When a 2D slab of W2Se3Te [No. 31] (1-layer) is calculated with rev-vdW-DF2, the formation enthalpy is -0.34 eV/atom.